DFT results

## c-diindium trioxide, O_i–Hf_In center, charge -1, C1 symmetry, atom: the defect's O, with 1 Hf, 3 In and 6 O as neighbours
r²SCAN results
single-atom spring constant k_max along the stiffest direction with all other atoms clamped: 22.9 eV/Å²
middle eigenvalue of the on-site force-constant matrix with all other atoms held fixed: 15.6 eV/Å²
on-site IFC (softest axis, other atoms fixed): 6.40 eV/Å²

## ZnO (zinc monoxide), Li_i–Mg_Zn center, charge +1, Cs symmetry, atom: the defect's Mg, with 4 O as neighbours
r²SCAN results
single-atom spring constant k_max along the stiffest direction with all other atoms clamped: 13.9 eV/Å²
middle eigenvalue of the on-site force-constant matrix with all other atoms held fixed: 13.2 eV/Å²
on-site IFC (softest axis, other atoms fixed): 12.4 eV/Å²

## 4H-SiC (space group P63mc), P on Si's site next to interstitial N, 4H polytype, charge +1, C1 symmetry, atom: the defect's N, with 1 C and 2 Si as neighbours
r²SCAN results
single-atom spring constant k_max along the stiffest direction with all other atoms clamped: 53.6 eV/Å²
middle eigenvalue of the on-site force-constant matrix with all other atoms held fixed: 41.5 eV/Å²
on-site IFC (softest axis, other atoms fixed): 6.34 eV/Å²

## BN (space group F-43m), interstitial N, charge +1, D2d symmetry, atom: the defect's N, with 1 N and 2 B as neighbours
r²SCAN results
single-atom spring constant k_max along the stiffest direction with all other atoms clamped: 84.5 eV/Å²
middle eigenvalue of the on-site force-constant matrix with all other atoms held fixed: 40.8 eV/Å²
on-site IFC (softest axis, other atoms fixed): 16.2 eV/Å²

## HfZrO4 (hafnium zirconate) (space group Pc, #7), N_O–La_Hf center, polar orthorhombic phase, Hf and Zr in alternate (001) planes, charge 0, at a 4-fold site of O, C1 symmetry, atom: the defect's N, with 1 O, 2 Zr, 1 Hf and 1 La as neighbours
r²SCAN results
single-atom spring constant k_max along the stiffest direction with all other atoms clamped: 24.1 eV/Å²
middle eigenvalue of the on-site force-constant matrix with all other atoms held fixed: 20.6 eV/Å²
on-site IFC (softest axis, other atoms fixed): 9.30 eV/Å²